sodium hafnium fluoride (Na5Hf2F13) (C2/m, monoclinic)
functional: DFT-r2SCAN
formation energy per atom: -3.61 eV per atom